Computed values

According to r2SCAN+rVV10, ZnTl2GeTe4 (I-42m) has a theoretical band gap of 0.47 eV.